Compound; Space group; Theory; Remark; ZnS–CdS mixing energy (P63mc endmembers as reference) [meV/atom]
Cd7ZnS8; Cm; HSE06; doubtful: it includes the strain energy of another functional's geometry; 9.864